tolbachite (CuCl2) (C2/m), sheet, 1 layer by DFT-LDA -> magnetic moment 0.25 μB per atom
Nb2SeS3Br4 (Cm, no. 8) by r2SCAN+D3(BJ) -> theoretical electronic band gap 1.43 eV
Sn5HfC6 (P31m, no. 157) by PET-MAD-S 1.6 (machine-learned potential) -> Debye temperature from elastic wave velocities 422.2 K
MoSSe (P-3m1, no. 164), neutral Se vacancy defect (VSe), periodic cell with 24 atoms by DFT-LDA -> net μ_spin per cell 0.000 μ_B, largest local magnetic moment (spin contribution) 0.000 μ_B
MgK2H2F2 (I4/mmm, no. 139) by SCAN (remark: doubtful) -> hole effective mass (harmonic mean over directions) 2.650 m_e
Nb3B2 (P4/mbm, no. 127), Cr on the Nb site (CrNb) (6-fold site), 1-in-18 replacement by DFT (PBEsol) (remark: doubtful: it includes the strain energy of another functional's geometry) -> energy of substitution 1.40 eV
Zn2RuFe3Ge2 (I4mm, no. 107) by PET-OMat-S (machine-learned potential) -> GH 44.22 GPa, Young's modulus E in the Hill approximation 118.9 GPa, frequency of the highest optical mode at Γ in the computed cell 268.9 1/cm
(11-20)-oriented SnPbTe2 surface (R-3m, no. 166), film 6.9 angstroms in thickness by DFT (PBE) -> mean NN distance 3.125 angstrom, film thickness (nucleus to nucleus) 4.385 angstrom, shortest interatomic distance d_min 3.089 angstrom
Cd2MgTe3 (P3m1, no. 156), As on the Te site (AsTe) (next to 4 Cd), 1-in-12 replacement by HSE06 hybrid DFT -> theoretical energy separation between the highest filled and lowest empty states 0.000 eV
Nb4Hf2B3C2 (C2, no. 5) by PET-OMat-S (machine-learned potential) -> atomic volume 13.4 A^3/atom
Zn2Cd3SSe2Te2 (Cm) by DFT (PBE) -> ΔE_mix vs. Cm Zn5SSe2Te2 and Cm Cd5SSe2Te2 12.98 meV atom⁻¹
BaMoAsPO8 (Cm) by DFT (PBEsol) -> atomic volume 14.6 A^3/atom
ZrHf2S3Se3 (P3m1, no. 156) by HSEsol -> theoretical widest band gap in the vicinity of the Fermi level 0.706 eV, theoretical energy separation between the highest filled and lowest empty states 0.706 eV
B2 HgLi, neutral Hg vacancy defect (VHg), supercell of 32 atoms, under lithium-rich conditions by PET-OMAD-S (machine-learned potential) -> E_form 0.14 eV
Cd4Mg2SSe5 (P3m1, no. 156) by PBE+D3(BJ) -> hole effective mass (harmonic mean over directions) 0.326 m_e
(001)-oriented MnFe2 surface (I4/mmm, no. 139), film 5.3 angstroms in thickness by r2SCAN meta-GGA -> magnetic moment 2.97 μB per atom
delta′-NbN (P63/mmc), (10-10) surface, 7.8 Å film by DFT-LDA (remark: doubtful: it includes the strain energy of another functional's geometry) -> surface energy γ 2.85 J/m²
(110)-oriented CrTiN2 surface (P4/mmm, no. 123), film 8.3 angstroms in thickness by DFT-LDA -> density of electronic states g(E) within roughly 0.2 eV on either side of the Fermi level 0.721 states/eV per atom, DOS spin polarization near EF 36.61 %, largest local magnetic moment (spin contribution) 2.316 μ_B
γ-InSe (R3m, no. 160), ultrathin sheet, 2-layer-thick film by PBE+D3 -> IP 5.61 eV
ordered WS0.5Se1.5 (Pmn21, no. 31), ultrathin sheet, 2-layer-thick film by PBE+D3(BJ) (remark: doubtful) -> conduction band minimum below the vacuum level 4.05 eV
fcc Pd by DFT (PBEsol) -> product of resistivity and electron mean free path, averaged over directions 4.084 10⁻¹⁶ Ω m², Poisson's ratio (Voigt–Reuss–Hill average) 0.385, longitudinal wave speed cL in a polycrystal 4.741 km s⁻¹, transverse sound velocity vt of the polycrystalline aggregate 2.053 km s⁻¹, Debye temperature from elastic wave velocities 283.0 K; vs experiment: Poisson's ratio 0.39 (fcc), longitudinal speed of sound 4.68 km/s, transverse speed of sound 1.9 km/s (fcc), Debye temperature 275 K (fcc, calorimetric, approximate)
B2Te5 (I4/m) by PET-OMAD-S+D3(BJ) (machine-learned potential) -> atomic volume 23.4 A^3/atom
ordered Y2Mg0.5Zn0.5S4 (F-43m, no. 216) by DFT (PBEsol) (remark: doubtful) -> static k value 14.5
(110)-oriented zinc-blende SiC surface, H-terminated 7.7 Å slab by PBE0@PBE -> conduction band minimum below the vacuum level 2.42 eV
InAl2P3 (Imm2) by DFT (PBEsol) -> formation enthalpy -0.45 eV atom⁻¹
Cu4Al (R-3m), (10-11) surface, 4.5 Å film by DFT-LDA -> E_vac − EF 4.65 eV
Mn3Zn2O8 (P63mc, no. 186) by DFT (PBE) -> a-axis lattice constant 5.801 angstrom, cell parameter along the c axis 9.404 angstrom
ordered Mg0.5Cd0.25Zn0.25O (Amm2, no. 38) by r2SCAN meta-GGA -> theoretical widest band gap in the vicinity of the Fermi level 2.013 eV, theoretical energy separation between the highest filled and lowest empty states 2.013 eV
Y2O2Te (I4/mmm), (100) surface, 9.7 Å film by DFT (PBEsol) -> E_vac − EF 3.40 eV
cassiterite (SnO2), (001)-oriented surface, film 8.0 angstroms in thickness by PBE0@PBE -> theoretical direct gap Eg,dir 2.893 eV; vs experiment: bulk SnO2 (P42/mnm): band gap 3.6 eV (0 K)
TlScS2 (P63/mmc, no. 194), Hg on the Tl site (HgTl), 1-in-8 replacement by PET-OMAD-S (machine-learned potential) -> energy of substitution 1.00 eV
(100)-oriented t-ZrO2 surface, film 9.0 angstroms in thickness by DFT (PBE) -> IP 5.11 eV